First-principles data

SrCoN [#131] | r²SCAN | net magnetization 0.0 μ_B/atom
SmCd2Ga2 [#139] | r²SCAN (remark: 4f moments left out) | net magnetization 0.0 μ_B/atom
VAlB3 [#63] | r²SCAN | net magnetization 0.0 μ_B/atom
LuBiO3 [#129] | r2SCANh | net magnetization 0.0 μ_B/atom
BaCd2P2 [I4/mmm] | HSEsol | net magnetization 0.0 μ_B/atom
Li2PdO2 [#71] | HSE06 | net magnetization 0.0 μ_B/atom
Cs4Pb4Sn5 [#107] | PBE | net magnetization 0.0 μ_B/atom
NiCO3 [R-3c] | B3LYP | net magnetization 0.0 μ_B/atom
MAB phase manganese aluminum boride | r²SCAN | net magnetization 0.0 μ_B/atom
Na3GdMn2O6 [P-1] | PBEsol | net magnetization 0.0 μ_B/atom
Tc2P3 [#12] | r²SCAN | net magnetization 0.0 μ_B/atom
KIF3 [#131] | PBE | net magnetization 0.0 μ_B/atom
Cs2LiLaH6 [Fm-3m] | r²SCAN | net magnetization 0.0 μ_B/atom
Li4BiSe2I3 [#164] | r2SCAN+D4 | net magnetization 0.0 μ_B/atom
TiWCl6 [#5] | r2SCAN+U | net magnetization 0.0 μ_B/atom
MgCu2Au5 [#123] | r²SCAN | net magnetization 0.0 μ_B/atom